With PET-OMat-S (machine-learned potential), we obtain for Zn4Mg3Se7 [R3m] a C44 of 16.92 GPa and a Poisson's ratio (Voigt–Reuss–Hill average) of 0.318. With DFT-PBEsol, we obtain for the (11-20) surface of TiZnGa [P63/mmc] (8.4 Å film) a surface energy of 1.61 J m⁻². With DFT-PBEsol, we obtain for BaAgSi [Immm] a ΔH_f of -0.35 eV atom⁻¹. Calculations on a neutral Ag vacancy (site 2 of 2) in AgPS4 [P-1] (36-atom cell) with HLE17 yield a computed largest energy gap near the Fermi level of 1.005 eV and a computed electronic gap between occupied and empty levels of 0.655 eV. With DFT (r2SCAN), we obtain for the (100) surface of CdHg2STe2 [Imm2] (8.9 Å film) a mean nearest-neighbor separation of 2.657 Å, a geometric slab thickness excluding atomic radii of 7.340 Å and a shortest interatomic distance of 2.476 Å. With DFT-PBEsol, we obtain for CoCu2Al4 [Cm] a density of states N(E) averaged over approximately E_F ± 0.2 eV of 0.361 states/eV per atom, an arithmetic mean of the Voigt and Reuss shear moduli of 40.62 GPa, an isotropic Young's modulus in the Voigt–Reuss–Hill (VRH) scheme of 109.8 GPa, a Poisson's ratio (Voigt–Reuss–Hill average) of 0.351, a longitudinal wave velocity of the polycrystalline aggregate of 5.793 km s⁻¹ and a transverse wave speed c_T in a polycrystalline solid of 2.773 km s⁻¹. Calculations on Nb substituting for Sc in ScTiNi [P-62m] (1 in 9) with hybrid DFT (HSE06) yield a density of states N(E) averaged over approximately E_F ± 0.4 eV of 0.469 states/eV per atom. Calculations on RhIrLaAs2 [P4/nmm] with DFT-PBEsol yield a V/N of 18.3 Å3/atom. Calculations on the (100) surface of Ca3Ir4Sn4 [I-43m] (8.0 Å film) with DFT (r2SCAN) yield a density of states N(E) averaged over approximately E_F ± 0.2 eV of 0.689 states/eV per atom. Calculations on RhZr2Mg [P4mm] with PET-OMAD-S (machine-learned potential) yield an arithmetic mean of the Voigt and Reuss shear moduli of 46.44 GPa, an isotropic Young's modulus in the Voigt–Reuss–Hill (VRH) scheme of 118.5 GPa, a C11 of 155.6 GPa, a C12 of 73.05 GPa, a C13 of 61.51 GPa and a C33 of 106.6 GPa. Calculations on the (001) face of NiCoSi [Pnma] (10.5 Å film) with HISS yield a density of states N(E) averaged over approximately E_F ± 0.2 eV of 0.328 states/eV per atom. Calculations on HfInAgS4 [Imma] with hybrid DFT (HSE06) yield a computed largest energy gap near the Fermi level of 1.561 eV and a computed electronic gap between occupied and empty levels of 1.561 eV.